Computed values

DFT-LDA predicts that the (010) surface of MgCdTe2 [C2/m] (4.2 Å film) has a γ_surf of 0.47 J m-2.
r2SCAN+D3(BJ)-ATM predicts that neutral C in an interstitial position (Cᵢ) in Rh₉Y₂Ca [C2/m] (36 atoms per supercell) has an average DOS within approximately ±0.4 eV of the Fermi level of 0.861 states/eV per atom.